RPBE-D3//r²SCAN+rVV10 predicts that RuCp2 adsorbed on bare β-Si3N4(10-10) (molecular adsorbate, areal density 0.76 nm⁻²) (remark: not checked against measurements) has an adsorption energy (negative if bound) of -1.88 eV.
RPBE-D3//r²SCAN+rVV10 predicts that atomic N adsorbed on bare amorphous HfO2 (coverage 0.84 per nm²) (remark: not checked against measurements; one small patch, and a learned potential made the glass; a bond of the surface opens) has an adsorption energy (negative if bound) of -2.02 eV and an adsorption energy (against half a free N2 molecule) of 3.04 eV.
rev-vdW-DF2 predicts that Cl* on Si-terminated TaSi2(10-12) with CH3O* preadsorbed at a coverage of 7.9 nm⁻² (simulation cell of 1.53 nm² in the surface plane) (remark: this method missed its lab check on clean surfaces; the surface itself rearranges; the layer rearranges into a lower form than its reference; an adsorbed state may be short-lived; the layer has a lower arrangement that the search missed; the search may have missed a lower arrangement of the layer; may include a further rebuilding of the surface) has an adsorption energy (negative if bound) of -3.25 eV.
RPBE//rev-vdW-DF2 gives CH3OH(ads) on Ir(211) with an initial EtCp coverage of 1.6 per nm² (simulation cell of 1.82 nm² in the surface plane) (remark: the same calculation in rev-vdW-DF2 missed its lab check on clean surfaces) an adsorption energy (negative if bound) of -0.07 eV.
RPBE//rev-vdW-DF2 predicts that HI adsorbed on Al-terminated D023-ZrAl3(110) (remark: the same calculation in rev-vdW-DF2 missed its lab check; some starts fell apart, so it may be short-lived) has an adsorption energy (negative if bound) of -0.03 eV.
rev-vdW-DF2 predicts that CH4 adsorbed on Co/Si-terminated CoSi(100) precovered with 6.8 CH3 per nm² (1.17 nm² cell) (remark: this method missed its lab check on clean surfaces) has an adsorption energy (negative if bound) of -0.18 eV and a change in adsorption energy from the clean surface (positive if weaker) of 0.04 eV.
rev-vdW-DF2 gives PF3 adsorbed on a PtSi(011) slab (axes b < a < c), Si-terminated and precovered with 10.1 Si per nm² (simulation cell of 1.58 nm² in the surface plane) (remark: this method missed its lab check on clean surfaces) an adsorption energy (negative if bound) of -0.30 eV.
RPBE//rev-vdW-DF2 gives Co(CO)4* on CoSi2(111) (Si-terminated) with 5.4 Co per nm² pre-adsorbed (simulation cell of 1.12 nm² in the surface plane) (remark: the same calculation in rev-vdW-DF2 missed its lab check on clean surfaces; an adsorbed state may be short-lived; it may split as it lands) an adsorption energy (negative if bound) of -1.76 eV and a change in adsorption energy from the clean surface (positive if weaker) of -1.18 eV.
RPBE-D3//r²SCAN+rVV10 predicts that EtOH adsorbed on bare 4H-SiC(11-20) (molecular adsorbate, areal density 0.93 nm⁻²) (remark: the same calculation in r2SCAN+rVV10 missed its lab check; at best metastable, as a reacted form is lower in r2SCAN+rVV10) has an adsorption energy (negative if bound) of -1.57 eV.
rev-vdW-DF2//r²SCAN+rVV10 predicts that acetylacetone (enol) adsorbed on hydroxylated α-Al2O3(1-102), with 4.1 terminal OH and 4.1 bridging OH per nm² (molecular adsorbate, areal density 0.82 nm⁻²) (remark: not checked against measurements; at best metastable, as a reacted form is lower in r2SCAN+rVV10) has an adsorption energy (negative if bound) of -1.50 eV.
rev-vdW-DF2//r²SCAN+rVV10 gives acetic acid adsorbed on GaN(10-10), with one NH2 on each top Ga and one H on each top N (coverage 1.01 per nm², intact) (remark: not checked against measurements; at best metastable, as a reacted form is lower in r2SCAN+rVV10) an adsorption energy (negative if bound) of -0.73 eV.
rev-vdW-DF2//r²SCAN+rVV10 gives SiH2Cl2 on AlN(10-10) with full NH2 coverage of the top Al atoms and full H coverage of the top N atoms (one per atom) (molecular adsorbate, areal density 1.08 nm⁻²) (remark: not checked against measurements; partly dissociated, with a bond stretched by over 18%) an adsorption energy (negative if bound) of -0.88 eV.